Computed values

Pt at the Σ5 (310)/[001] symmetric tilt GB in body-centred cubic Mo, one solute atom per 0.78 nm²
functional: RPBE
remark: the same calculation in r2SCAN missed its lab check
segregation energy from a substitutional site in bulk Mo (negative if bound) (most stable site): -0.87 eV